Simulation summary

HSE06-D3(BJ)//r2SCAN+rVV10 gives a neutral In atom on Si's site in H-covered Si(110) (1.25 nm² cell) (remark: r2SCAN+rVV10 missed its lab check; its electronic state is in doubt) a segregation energy from the sixth atomic layer to the top atomic layer (negative if favourable) of 0.13 eV, a segregation energy from the sixth atomic layer to the second atomic layer (negative if favourable) of -0.12 eV, a segregation energy from the sixth atomic layer to the third atomic layer (negative if favourable) of -0.02 eV, a segregation energy from the sixth atomic layer to the fourth atomic layer (negative if favourable) of -0.02 eV and a segregation energy from the sixth atomic layer to the top atomic layer, with that site's H gone to the gas as ½ H2 (negative if favourable) of -0.67 eV.